Computed values

When the gas-phase dissociative electron attachment e⁻ + Zn(MeCp) → Zn + MeCp⁻ is calculated with r2SCAN-D4//ωB97X-D3(BJ) (remark: not checked against measurements), the thermochemical threshold energy at 0 K is -0.86 eV.
When the gas-phase dissociative ionization e⁻ + Pd(O2CH) → Pd + O2CH⁺ (rearranged) + 2 e⁻ is calculated with CCSD(T)//ωB97X-D3(BJ) (remark: not checked against measurements), the thermochemical threshold energy at 0 K is 10.59 eV.
We ran r2SCAN-D4//ωB97X-D3(BJ) on the gas-phase dissociative ionization e⁻ + AlMe2(NH2) → AlMe(NH2)⁺ + CH3 + 2 e⁻ (remark: not checked against measurements) and found that its thermochemical threshold energy at 0 K is 9.82 eV.
We ran ωB97M-V//ωB97X-D3(BJ) on electron-impact ion-pair formation from gas-phase WHCl$_{4}$ giving WHCl$_{3}$⁺ and Cl⁻ (remark: not checked against measurements) and found that its thermochemical threshold energy at 0 K is 7.54 eV.
When the reaction MoO$_{2}$Br$_{2}$(g) + e⁻ → MoOBr$_{2}$(g) + O⁻(g) is calculated with B2GP-PLYP-D3(BJ)//ωB97X-D3(BJ) (remark: not checked against measurements), the thermochemical threshold energy at 0 K is 5.04 eV.
We ran ωB97M-V//ωB97X-D3(BJ) on the gas-phase dissociative ionization e⁻ + TaMeCl → TaCl⁺ + CH3 + 2 e⁻ (remark: not checked against measurements; a ground state's spin is unsure) and found that its thermochemical threshold energy at 0 K is 10.49 eV.
We ran r2SCAN-D4//ωB97X-D3(BJ) on the process MoO$_{2}$I$_{2}$(g) + e⁻ → MoOI$_{2}$(g) + O⁺(g) + 2e⁻ (remark: not checked against measurements) and found that its thermochemical threshold energy at 0 K is 20.02 eV.
When the gas-phase dissociative electron attachment e⁻ + NiF(dmamp) → Ni(dmamp)⁻ + F (dmamp: 1-dimethylamino-2-methyl-2-propoxo) is calculated with ωB97M-V//ωB97X-D3(BJ) (remark: not checked against measurements; a ground state's spin is unsure), the thermochemical threshold energy at 0 K is 5.03 eV.
When the gas-phase dissociative ionization e⁻ + MoO → Mo⁺ + O + 2 e⁻ is calculated with ωB97M-V//ωB97X-D3(BJ) (remark: not checked against measurements), the thermochemical threshold energy at 0 K is 12.08 eV.
When the gas-phase dissociative electron attachment e⁻ + SeH(tBu) → SeH⁻ + tBu is calculated with ωB97M-V//ωB97X-D3(BJ) (remark: not checked against measurements), the thermochemical threshold energy at 0 K is 0.41 eV.
We ran CCSD(T)//ωB97X-D3(BJ) on the gas-phase reaction e + GeH → H⁺ + Ge + 2e (remark: not checked against measurements; an atom's spin-orbit lowering may be too small) and found that its thermochemical threshold energy at 0 K is 16.40 eV.
When gas-phase NH$_{2}$⁺ formation via e⁻ + RhF$_{2}$(NH$_{2}$) → RhF$_{2}$ + NH$_{2}$⁺ + 2e⁻ is calculated with CCSD(T)//ωB97X-D3(BJ) (remark: not checked against measurements; a ground state's spin is unsure), the thermochemical threshold energy at 0 K is 13.02 eV.
We ran B2GP-PLYP-D3(BJ)//ωB97X-D3(BJ) on the process TaCl$_{3}$(g) + e⁻ → TaCl$_{2}$(g) + Cl⁺(g) + 2e⁻ (remark: not checked against measurements; a ground state's spin is unsure) and found that its thermochemical threshold energy at 0 K is 17.76 eV.
When the gas-phase ion-pair formation e⁻ + MgH(iPr) → Mg(iPr)⁺ + H⁻ + e⁻ is calculated with B2GP-PLYP-D3(BJ)//ωB97X-D3(BJ) (remark: not checked against measurements), the thermochemical threshold energy at 0 K is 8.52 eV.
When the gas-phase ion-pair formation e⁻ + Si(iPr)3 → Si(iPr)2⁻ + iPr⁺ + e⁻ is calculated with r2SCAN-D4//ωB97X-D3(BJ) (remark: not checked against measurements), the thermochemical threshold energy at 0 K is 8.88 eV.
We ran B2GP-PLYP-D3(BJ)//ωB97X-D3(BJ) on the process SbO$_{2}$F(g) + e⁻ → SbO$_{2}$(g) + F⁺(g) + 2e⁻ (remark: not checked against measurements) and found that its thermochemical threshold energy at 0 K is 21.12 eV.
When the gas-phase dissociative ionization e⁻ + FeCp(SiH3)(CO) → FeCp(SiH3)⁺ (rearranged) + CO + 2 e⁻ is calculated with PBE0-D3(BJ)//ωB97X-D3(BJ) (remark: not checked against measurements), the thermochemical threshold energy at 0 K is 8.26 eV.
When the gas-phase dissociative ionization e⁻ + Rh(EtCp)2 → Rh(EtCp) + EtCp⁺ + 2 e⁻ is calculated with r2SCAN-D4//ωB97X-D3(BJ) (remark: not checked against measurements; a ground state's spin is unsure), the thermochemical threshold energy at 0 K is 11.63 eV.
We ran ωB97M-V//ωB97X-D3(BJ) on the gas-phase ion-pair formation e⁻ + Bi(vinyl) → Bi⁺ + C2H3⁻ + e⁻ (remark: not checked against measurements; an atom's spin-orbit lowering may be too small) and found that its thermochemical threshold energy at 0 K is 8.70 eV.
When YH$_{2}$⁺ formation from gas-phase YH$_{3}$ (e⁻ + YH$_{3}$ → YH$_{2}$⁺ + H + 2e⁻) is calculated with r2SCAN-D4//ωB97X-D3(BJ) (remark: not checked against measurements), the thermochemical threshold energy at 0 K is 9.16 eV.
We ran PBE0-D3(BJ)//ωB97X-D3(BJ) on the gas-phase dissociative ionization e⁻ + Sb(NH2)3 → Sb(NH2)2⁺ + NH2 + 2 e⁻ (remark: not checked against measurements) and found that its thermochemical threshold energy at 0 K is 9.26 eV.
We ran ωB97M-V//ωB97X-D3(BJ) on the gas-phase ion-pair formation e⁻ + NbMe3 → NbMe2⁺ + CH3⁻ + e⁻ (remark: not checked against measurements) and found that its thermochemical threshold energy at 0 K is 9.38 eV.
We ran B2GP-PLYP-D3(BJ)//ωB97X-D3(BJ) on the GeFI$_{2}$⁻ + F dissociation channel of electron attachment to an isolated GeF$_{2}$I$_{2}$ molecule (remark: not checked against measurements) and found that its thermochemical threshold energy at 0 K is 1.22 eV.
When the reaction Pt(CO)$_{3}$(g) + e⁻ → Pt(CO)$_{2}$⁺(g) + CO(g) + 2e⁻ is calculated with B2GP-PLYP-D3(BJ)//ωB97X-D3(BJ) (remark: not checked against measurements), the thermochemical threshold energy at 0 K is 10.16 eV.